{"formula": "ordered Zr₀.₂₅Ti₀.₇₅N", "sg": "Cmmm, orthorhombic", "case": "(201) surface", "xc": "GGA-PBEsol", "surface energy [J/m²]": 1.47}